HfCuSi (I4/mmm, No. 139) was studied in r²SCAN, where its spin polarisation of the current, negative for the minority spin equals 0.00 %, its lowest plasma frequency of any direction equals 4.18 eV, its highest plasma frequency of any direction equals 4.52 eV, its resistivity times mean free path equals 16.5 10⁻¹⁶ Ω m², its resistivity times mean free path, along the best axis equals 15.7 10⁻¹⁶ Ω m² and its resistivity times mean free path, along the worst axis equals 18.5 10⁻¹⁶ Ω m². Within r²SCAN+rVV10, Bi2O2(SO3) (P1, No. 1) is found to have a density of 7.82 g/cm³, an energy above competing phases of 106 meV/atom and a cohesive energy of 4.18 eV/atom.